DFT (r2SCAN) run on calcium metagermanate wollastonite finished: net moment = 0.00 μB/atom
DFT (r2SCAN) run on KZnBe3F9 [P-6c2] finished: net moment = 0.00 μB/atom
hybrid DFT (HSE06) run on Li2CrO3 [Immm] finished: net moment = 0.33 μB/atom
r²SCAN+rVV10 run on BaAuSi [P63/mmc] finished: net moment = 0.00 μB/atom
r²SCAN+rVV10 run on NbS2Cl2 [P-1] finished: net moment = 0.00 μB/atom
DFT (r2SCAN) run on pyrochlore cadmium pyrotantalate finished: net moment = 0.00 μB/atom
DFT (r2SCAN) run on CsTaOF4 [C2/m] finished: net moment = 0.00 μB/atom
DFT (PBE) run on Li2BeB [P21/m] finished: net moment = 0.00 μB/atom
DFT (r2SCAN) run on Zr5Sn3 [P63/mcm] finished: net moment = 0.00 μB/atom
DFT (PBEsol) run on Ti5MoCuGe [Pmm2] finished: net moment = 0.00 μB/atom
DFT (r2SCAN) run on Ti3Tc [Immm] finished: net moment = 0.00 μB/atom
DFT (PBE) run on Ti4Mo3Zn [Im-3m] finished: net moment = 0.00 μB/atom
DFT (r2SCAN) run on BaCuIn6 [P4/mmm] finished: net moment = 0.00 μB/atom
hybrid DFT (HSE06) run on BaSrBiTaO6 [P21] finished: net moment = 0.00 μB/atom
DFT (r2SCAN) run on cadmium metastannate (CdSnO3) [R3c] finished: net moment = 0.00 μB/atom
DFT (r2SCAN) run on ErMgGa3 [I-4m2] (remark: 4f moments left out) finished: net moment = 0.00 μB/atom